DFT results

Formula  Space group  Theory  Modulus of rigidity (Hill average) [GPa]  Young's modulus (Voigt–Reuss–Hill average) [GPa]  Single-crystal elastic constant C11 [GPa]  Single-crystal elastic constant C12 [GPa]  Single-crystal elastic constant C13 [GPa]  Single-crystal elastic constant C33 [GPa]
TiTa2CN2  P-3m1  PET-OMat-S (machine-learned potential)  128.6  335.2  453.8  190.1  217.8  398.4
Hg3Zn5Te8  P3m1  PET-OMat-S (machine-learned potential)  17.54  45.62  61.21  29.01  21.79  76.12